Simulation summary

r2SCAN on HSE06 geometries run on Si, substitutional gold atom paired with a substitutional indium atom, charge 0, spin 1, about C3v symmetry, nucleus: Si with 4 Si at 2.34 to 2.36 Å, 3.93 Å from the atom with the most spin, mean of 6 alike (remark: the ground state is unsure) finished: net spin on the atom (in its Voronoi cell) = 0.032 electrons
DD-PBE0 on HSE06 geometries run on Ge, substitutional mercury atom, at the measured lattice, charge -1, spin 1/2, about Cs symmetry, nucleus: Ge with 4 Ge at 2.44 to 2.45 Å, 3.94 Å from the atom with the most spin (remark: probably depends on the cell's size; sensitive to the k-mesh) finished: net spin on the atom (in its Voronoi cell) = 0.021 electrons
PBEsol on HSE06 geometries run on ordered Hf₀.₅Zr₀.₅O₂ in Pc, No. 7, hafnium-site yttrium paired with zirconium-site yttrium, polar orthorhombic phase, Hf and Zr in alternate (001) planes, charge -1, spin 1/2, about C1 symmetry, nucleus: Y with 8 O at 2.15 to 2.98 Å, part of the defect, 2.38 Å from the atom with the most spin (remark: this charge is never the stable one) finished: net spin on the atom (in its Voronoi cell) = -0.001 electrons
HSE06 hybrid DFT run on α-Al₂O₃, ruthenium interstitial, charge +3, spin 1/2, about C1 symmetry, nucleus: Al with 6 O at 1.85 to 1.99 Å, 3.37 Å from the atom with the most spin, the higher in isotropic coupling's size of 2 such finished: net spin on the atom (in its Voronoi cell) = 0.004 electrons, net s spin on the atom (in its PAW sphere) = 0.001 electrons, net p spin on the atom (in its PAW sphere) = 0.002 electrons, net d spin on the atom (in its PAW sphere) = 0.001 electrons
r2SCAN on HSE06 geometries run on HfSiO4 in I41/amd, Ti on Hf's site, charge +1, spin 1/2, about C1 symmetry, nucleus: Ti with 7 O at 1.93 to 2.23 Å, part of the defect, 2.82 Å from the atom with the most spin finished: net spin on the atom (in its Voronoi cell) = -0.008 electrons
r2SCAN on HSE06 geometries run on monoclinic ZrO₂, oxygen-site carbon paired with oxygen-site fluorine, charge 0, spin 1/2, on the O site with 4 Zr at a mean 2.21 Å and the O site with 3 Zr at a mean 2.09 Å, about C1 symmetry, nucleus: Zr with 6 O at 2.07 to 2.33 Å and 1 C at 2.20 Å, 2.2 Å from the atom with the most spin (remark: this charge is never the stable one) finished: net spin on the atom (in its Voronoi cell) = 0.004 electrons
DD-PBE0 on HSE06 geometries run on cubic Y₂O₃, yttrium-site antimony, charge -3, spin 1/2, on the Y site with 6 O at a mean 2.28 Å, about C2 symmetry, nucleus: Sb with 2 O at 2.15 to 2.16 Å, part of the defect and with the most spin (remark: this charge is never the stable one) finished: net spin on the atom (in its Voronoi cell) = 0.511 electrons
DD-PBE0 on HSE06 geometries run on 4H-SiC, silicon-site magnesium paired with an oxygen interstitial, 4H polytype, charge -1, spin 1/2, on the quasi-cubic site of Si, about Cs symmetry, nucleus: Si with 1 O at 1.63 Å and 3 C at 1.84 to 1.85 Å, 2.63 Å from the atom with the most spin finished: net spin on the atom (in its Voronoi cell) = 0.015 electrons
DD-PBE0 on HSE06 geometries run on monoclinic HfO₂ in P2₁/c, No. 14, hafnium-site barium paired with hafnium-site tin, charge -1, spin 1/2, about C1 symmetry, nucleus: Hf with 7 O at 2.02 to 2.32 Å, 2.11 Å from the atom with the most spin finished: net spin on the atom (in its Voronoi cell) = -0.001 electrons
DD-PBE0 on HSE06 geometries run on GaP, phosphorus antisite on the gallium site, charge -1, spin 1/2, about C3v symmetry, nucleus: Ga with 4 P at 2.36 Å, 7.77 Å from the atom with the most spin, mean of 6 alike finished: net spin on the atom (in its Voronoi cell) = 0.006 electrons
PBEsol on HSE06 geometries run on α-quartz SiO₂, silicon-site aluminum paired with a lithium interstitial, charge -1, spin 1/2, about C1 symmetry, nucleus: Al with 4 O at 1.70 to 1.76 Å and 1 Li at 2.56 Å, part of the defect, 5.06 Å from the atom with the most spin (remark: this charge is never the stable one) finished: net spin on the atom (in its Voronoi cell) = 0.000 electrons
r2SCAN on HSE06 geometries run on cubic In₂O₃, indium-site zirconium paired with a vacant indium site, charge -1, spin 1/2, on the In site with 6 O at a mean 2.18 Å and the In site with 6 O at a mean 2.19 Å, about C1 symmetry, nucleus: Zr with 6 O at 1.97 to 2.26 Å, part of the defect, 5.37 Å from the atom with the most spin (remark: this charge is never the stable one) finished: net spin on the atom (in its Voronoi cell) = 0.000 electrons
HSE06 hybrid DFT run on zircon-type ZrSiO₄, oxygen-site fluorine paired with zirconium-site lanthanum, charge +1, spin 1/2, about C1 symmetry, nucleus: La with 7 O at 2.25 to 2.46 Å and 1 F at 2.41 Å, part of the defect, 4.87 Å from the atom with the most spin (remark: the defect's images may have set the spin's place) finished: net spin on the atom (in its Voronoi cell) = 0.003 electrons, net p spin on the atom (in its PAW sphere) = 0.003 electrons
HSE06 hybrid DFT run on rutile TiO₂ in P4₂/mnm, No. 136, titanium-site osmium, charge +3, spin 1/2, about D2h symmetry, nucleus: Ti with 6 O at 1.91 to 2.09 Å, 3.64 Å from the atom with the most spin, mean of 4 alike finished: net spin on the atom (in its Voronoi cell) = 0.005 electrons, net s spin on the atom (in its PAW sphere) = 0.001 electrons, net p spin on the atom (in its PAW sphere) = 0.001 electrons, net d spin on the atom (in its PAW sphere) = 0.004 electrons
r2SCAN on HSE06 geometries run on zinc-blende Si₀.₅Ge₀.₅ in F4̄3m, No. 216, silicon-site zinc, an ordered alloy, charge 0, spin 1, about C3v symmetry, nucleus: Ge with 1 Zn at 2.37 Å and 3 Si at 2.39 Å, 3.99 Å from the atom with the most spin (remark: probably depends on the cell's size) finished: net spin on the atom (in its Voronoi cell) = 0.013 electrons
r2SCAN on HSE06 geometries run on hexagonal La₂O₃, lanthanum-site germanium paired with oxygen-site nitrogen, charge +1, spin 1/2, on the O site with 4 La at a mean 2.39 Å, about C1 symmetry, nucleus: N with 1 Ge at 1.83 Å and 4 La at 2.61 to 3.26 Å, part of the defect and with the most spin (remark: this charge is never the stable one) finished: net spin on the atom (in its Voronoi cell) = 0.797 electrons